DFT results

Q: What does rev-vdW-DF2 give for the band of the antisymmetric Si-O stretch of O bonded to two Si (one mode per cell) at the reacting site before the step O-SiHCl2* + H2O → O-SiHCl(OH)* + HCl (earlier: SiHCl3 binds at O-H and loses Cl as HCl) on amorphous SiO2 with 4.1 OH/nm² (1.5 nm² surface cell) (remark: one small patch, and a learned potential made the glass)?
A: The mean length of the bonds involved in the stretch is 1.626 Å.

Q: What does r²SCAN+rVV10 give for the band of the Al-O stretch of OH bonded to Al (mixed with the bend of OH bonded to Al; motion of the slab's own bonds; the 2nd highest in wavenumber of 3 such; one mode per cell) on amorphous Al2O3 with 7.2 OH/nm² (1.1 nm² surface cell) (remark: one small patch, and a learned potential made the glass)?
A: The mean length of the bonds involved in the stretch is 1.734 Å, the longitudinal interatomic force constant (Cartesian IFC) of the bond is 19.3 eV/Å² and the contrib. of named motion to band is 44 %.

Task: estimate the rev-vdW-DF2 result for the band of the Ge-C stretch of CH3 bonded to Ge (one mode per cell) at the reacting site after the step SiH3CH3(g) → SiH3* + CH3* (at neighbouring atoms of two dimers in one row (bare Ge and bare Ge)) on otherwise H-covered Si(001)-2×1 (2.4 nm² cell) (remark: the product may have lower forms).
Answer: mean length of the bonds involved in the stretch 1.983 Å

Q: What does r²SCAN+rVV10 give for the band of the Si-N stretch of NH2 bonded to Si (mixed with the motion of the slab's own bonds; 2 modes per cell) at the reacting site before the step N-MoF5* + NH3 → N-MoF4(NH2)* + HF (earlier: MoF6 binds at N-H and loses F as HF; one surface proton had also moved) on β-Si3N4(0001) with 6.0 NH2 and 6.0 NH per nm² (1.5 nm² cell)?
A: The mean length of the bonds involved in the stretch is 1.712 Å, the longitudinal interatomic force constant (Cartesian IFC) of the bond is 22.1 eV/Å² and the contrib. of named motion to band is 57 %.

Task: estimate the rev-vdW-DF2 result for the band of the Si-H stretch of SiH3 bonded to Si (2 modes per cell) at the reacting site after the step Si2H6(g) → Si2H5* + H* (at two bonded surface atoms (bare Ge and bare Ge)) on Ge(110) covered with hydrogen except at the reacting site (1.4 nm² surface cell) (remark: the product may have lower forms).
Answer: mean length of the bonds involved in the stretch 1.497 Å

Q: What does r²SCAN+rVV10 give for the band of the Si-H stretch of SiH bonded to three C (the higher in wavenumber of 2 such; 2 modes per cell) at the reacting site after the step SiH4(g) → SiH3* + H* (at two bonded surface atoms (bare Si and bare C)) on H-terminated 4H-SiC(11-20) (apart from the reaction site) (1.1 nm² surface cell) (remark: the product may have lower forms)?
A: The mean length of the bonds involved in the stretch is 1.481 Å and the longitudinal interatomic force constant (Cartesian IFC) of the bond is 16.2 eV/Å².